DFT results

Within GGA-PBEsol, Li₂Sn₅ (P4/mbm) is found to have a calculated band gap of 0.00 eV. BiFeMoP (P3m1) (+1.12% shear strain between [0001] and [1-100]) was studied in LDA, where its electronic density of states at the Fermi level N(EF) equals 0.643 states/eV per atom, its Fermi velocity averaged over the Fermi surface equals 2.375 10⁵ m/s and its largest atomic spin magnetic moment equals 0.000 Bohr magnetons. Within HSE06@PBE, GeN₄Si₂ (Pm) (-2.4% biaxial strain in the (100) plane, other dimensions held) is found to have a calculated band gap of 5.38 eV. HgTe (P3₂21) (+1% biaxial strain in the (0001) plane) was studied in GGA-PBE, where its calculated direct gap Eg,dir equals 0.819 eV. Experiment gives unstrained HgTe (zincblende, F-43m) a band gap of 0.0 eV (298 K, zero-gap, direct).